| Crystal | Space group | Case | Method | Remark | Binding energy of interstitial I to the vacancy (positive if they attract, without zero-point energy) [eV] | Binding energy of interstitial I to the vacancy (positive if they attract, with zero-point energy from r2SCAN) [eV] |
|---|---|---|---|---|---|---|
| TiN | Fm$\bar{3}$m, cubic | bound I–vacancy pair, with the vacancy on the Ti site,, I next to 6 N and 4 Ti | PBEsol on rescaled r2SCAN geometries | not checked against measurements; the small cell strains the interstitial, raising its energy | 5.10 | 5.11 |